DFT results

Compound  Symmetry  Case  Theory  Remark  Result
amorphous InGaZnO4 surface with OH at an areal density of 6.9 nm⁻²  -  C atom (bonded to 3 H and N; one of 2 alike) of intact adsorbed (3-dimethylaminopropyl)dimethylindium, adsorption density 0.86 nm⁻²  PBEsol ΔSCF on r2SCAN+rVV10 geometries  its lab check passed, but had no case like this; one small patch, and a learned potential made the glass; the surface is metastable, as it has a lower form; partly dissociated, with a bond stretched by over 18%; a bond of the surface opens  C 1s binding energy (referenced to the vacuum level of the adsorbate-free surface, calibrated to one measured line) 290.32 eV
one Na atom on free-standing graphene with a single C vacancy, at 4% biaxial tension  -  -  r2SCAN+rVV10  not checked against measurements  permeation barrier across the sheet, referenced to the landing site 3.93 eV
amorphous mixed oxide of indium, gallium and zinc in the atomic proportions 3:2:1  -  O atom (neighbours In at 2.06 Å (which has 4 O), In at 2.21 Å (5 O), In at 2.21 Å (6 O), In at 2.37 Å (6 O); 2.76 Å from the defect) at an O vacancy (charge +2; the missing O was bonded to 4 In; nearest metals In at 2.2 Å, In at 2.4 Å, In at 2.5 Å, In at 2.5 Å and In at 3.0 Å)  LAK ΔSCF on r2SCAN geometries  not checked against measurements; a learned potential made the glass; without the cell's charged background, about 0.2 eV higher per unit of positive charge  E_B(O 1s) − ⟨E_B(O 1s, defect-free film)⟩ 0.52 eV
amorphous Mo48Si12O40  -  melt-quenched  DFT-PBEsol  its elements have begun to separate, so it may depend on the cell's size; a learned potential made the glass  DOS at the Fermi level 0.39 states/(eV atom)
single Ir impurity in carbon-doped silicon oxide (SiCOH) with 25% CH2 bridging  -  defect charge +2, E_F at mid-gap, mean over cells (lowest-energy site in each)  DD-PBE0 on r2SCAN geometries  not checked against measurements; the glass is a bond-switching model; an electronic state is unsure; this method may prefer other sites  incorporation energy relative to an isolated Ir atom 0.98 eV
Ca/W-codoped ZrO2 in the antipolar Pbca phase, 3.12 cation% Ca and 3.12 cation% W  -  fully relaxed, single Zr30CaWO64 SQS  DFT (r2SCAN)  not checked against measurements  min(a_pc, b_pc, c_pc) 5.048 Å; middle pseudocubic lattice parameter 5.103 Å; long-axis lattice parameter of the pseudocubic cell 5.268 Å
Ru(0001), with a quarter layer of O in hcp hollows (2×2)  -  surface Ru atom (bonded to H, O and 9 Ru; 1.1 Å below the adsorbate-free surface's top heavy atom; one of 2 alike) beside reacted dicobalt hexacarbonyl tert-butylacetylene (split into C12H9Co2O6 (on O and Ru) and H (on Ru)), coverage 0.57 per nm²  RPBE ΔSCF on r2SCAN+rVV10 geometries  its lab check passed, but had no case like this; other products may be lower  Ru 3d5/2 binding energy (referenced to the Fermi level, calibrated to one measured line) 280.03 eV; Ru 3d5/2 CLS relative to the substrate component 0.04 eV
cadmium selenide CdSe  P63mc  B4 structure, tensile axis ∥ [0001], uniaxial stress state  DFT (r2SCAN)  -  true tensile stress σ at ε = 1% 0.60 GPa; true tensile stress σ at ε = 2.5% 1.51 GPa; true tensile stress σ at ε = 5% 3.08 GPa; true tensile stress σ at ε = 7.5% 4.69 GPa; true tensile stress σ at ε = 10% 6.21 GPa; true tensile stress σ at ε = 12.5% 7.56 GPa
amorphous indium gallium oxide with an atomic In:Ga ratio of 1:1  -  O atom (bonded to 3 In and 1 Ga at 1.97 to 2.20 Å), quenched, defect-free, sample ID 8  LAK on r2SCAN geometries  such values missed their lab check; a learned potential made the glass  ¹⁷O quadrupolar coupling constant C_Q -2.11 MHz
ordered Ga0.25Al0.75P  P-43m  gallium-site boron, atomically ordered alloy  r2SCAN with HSE06 band edges  -  only stable charge state 0.00 e
amorphous indium gallium oxide with an atomic In:Ga ratio of 2:1  -  O atom (bonded to 2 In and 1 Ga; 2.68 Å from the defect) at interstitial H (charge -1; as a hydroxyl; nearest metals Ga at 2.3 Å, Ga at 2.4 Å, In at 2.6 Å, In at 2.8 Å and Ga at 3.0 Å)  DFT (r2SCAN)  such values missed their lab check; a learned potential made the glass; it may ionize in a larger cell; metals trap two of the electrons, and in HSE06 such forms are almost never as stable as charge +1; includes a lasting rearrangement of the glass  ¹⁷O quadrupolar coupling constant C_Q 5.34 MHz; asymmetry parameter of the nuclear quadrupole interaction 0.13
amorphous mixed oxide of indium, gallium and zinc in the atomic proportions 1:4:1  -  O vacancy (charge +1; the missing O was bonded to 2 Ga and 1 Zn; nearest metals Ga at 1.7 Å, Zn at 1.7 Å, Ga at 2.9 Å, Ga at 3.1 Å and Ga at 3.3 Å)  HSE06 on r2SCAN geometries  not checked against measurements; a learned potential made the glass; this form is never the stable one in HSE06  standard deviation σ of the entire In, Ga and H hyperfine pattern in ESR 100.2 mT; residual In, Ga and H hyperfine-induced ESR width without the dominant nucleus (SD of the full spectrum about its centre) 6.6 mT; spin PR (fraction of the ~170-atom supercell) 0.029